Computed values

[r2SCAN] Ga4PdPtSc2 in Amm2, #38, (010) face, thickness t = 8.4 Å: density of states within about 0.2 eV of the Fermi level = 0.462 states/eV per atom
[r²SCAN+D3(BJ)] BaH4O4P2 in Ccce, #68, substitutional N impurity at the O site (N_O), 1/16 substitution: substitution energy = 5.29 eV
[AM05] Au4InSn2 in Pbam, #55, substitutional Ag impurity at the Au site (Ag_Au) (next to 2 Au, 2 In and 3 Sn), 1/16 substitution (remark: doubtful: it includes the strain energy of another functional's geometry): substitution energy = 0.40 eV
[r2SCAN] C2SiTi2W in P3m1, #156, neutral H interstitial (H_i), periodic cell with 48 atoms: largest shift of a host atom = 0.216 Å
[HSE06] Cu2S3Zr in C2/m, #12, (110) face, thickness t = 10.9 Å: mean distance to the nearest neighbour = 2.292 Å, distance between the film's outermost nuclei = 11.03 Å, shortest distance between two atoms = 2.233 Å
[PBEsol] N3ScZr2 in P-3m1, #164, (10-10) face, thickness t = 11.1 Å: surface energy = 3.32 J/m2
[r2SCAN] AuPtTi6 in Pm-3, #200, neutral Au vacancy (V_Au), periodic cell with 32 atoms: density of states within about 0.4 eV of the Fermi level = 1.124 states/eV per atom
[HSE06+SOC] 2H delafossite silver aluminate: calculated widest gap near the Fermi level = 2.882 eV, calculated gap between filled and empty levels = 2.882 eV; vs experiment: AgAlO2 (orthorhombic β, Pna21): band gap 2.95 eV
[HSE06] AlB2N2P in I-4m2, #119, substitutional Sn impurity at the Al site (Sn_Al), Sn doping level: 11.1%: calculated widest gap near the Fermi level = 1.712 eV, calculated gap between filled and empty levels = 0.000 eV
[BEEF-vdW] Ge5Si4C in Cm, neutral Si interstitial, 30-atom cell: density of states within about 0.4 eV of the Fermi level = 0.125 states/eV per atom
[HSE06] wurtsalt N2ZnZr: calculated smallest direct gap = 3.958 eV
[rev-vdW-DF2] AlMn3Nb2 in P63/mmc, #194: net magnetic moment = 0.35 μB/atom
[r2SCAN] I4InK2Na in P2/m, #10, neutral K vacancy (V_K) (site 1 of 2), 32-atom cell, chemical potentials of the pure elements: formation energy = 3.23 eV
[r2SCAN] Cd3Se2Te2Zn in Pm, #6, neutral Te vacancy (V_Te) (next to 2 Cd and 2 Zn), 32-atom cell, chemical potentials of the pure elements: formation energy = 2.85 eV
[r2SCAN] Al3As8In5 in Cm, #8, neutral As vacancy (V_As) (site 3 of 8), 32-atom cell, chemical potentials of the pure elements: formation energy = 2.49 eV
[TASK] La2PdGa in P4/mmm, (110) surface, 12.9 Å film: density of states within about 0.2 eV of the Fermi level = 0.622 states/eV per atom
[SevenNet-l3i5 (machine-learned potential)] AlCr5 in Cmmm, #65, (010) face, thickness t = 12.1 Å: surface energy = 3.85 J/m2
[HSE06] Ru6Co6Cu3Ni in Fmm2: density of states within about 0.4 eV of the Fermi level = 0.480 states/eV per atom, spin polarisation near the Fermi level = 2.29 %, largest spin moment on one atom = 2.244 μB
[optB86b-vdW] CoTa2Ti2 in I4/mmm, #139, neutral Co antisite on the Ta site (Co_Ta), periodic cell with 25 atoms: spin polarisation near the Fermi level = -0.90 %, largest spin moment on one atom = 0.300 μB
[r²SCAN+rVV10] CsK2At3 in P-3m1, (10-10) surface, 18.1 Å film: surface energy = 0.33 J/m2
[PBEsol+DMFT] Fe3Mn2Ni2 in C2/m, #12 (remark: not the ground state): largest lasting moment of a d shell in the paramagnet = 0.910 μB, largest instantaneous moment of a d shell = 2.256 μB, mass enhancement of the quasiparticles = 1.923
[DD-RSH-CAM] rhombohedral double perovskite Ba2BiO6Ta, substitutional Nb impurity at the Bi site (Nb_Bi), 1/4 substitution: calculated gap between filled and empty levels = 2.201 eV, net spin moment of the cell = 2 μB, largest spin moment on one atom = 1.405 μB
[WC] Al2Co2Ti in I4/mmm, #139, substitutional Hf impurity at the Ti site (Hf_Ti), 1/5 substitution: net spin moment of the cell = 12.98 μB, largest spin moment on one atom = 1.307 μB
[LDA] AsIn2PS6 in Imm2, #44: hole mass (harmonic mean over directions) = 0.942 m_e